Computed values

matlockite PbClF | r²SCAN | energy separation between the two highest valence bands 0.00 eV
MgTi4AlN2 (space group P-6m2) | r²SCAN | average Bader charge of Ti 0.88 e | average Bader charge of Al -0.85 e | average Bader charge of N -1.93 e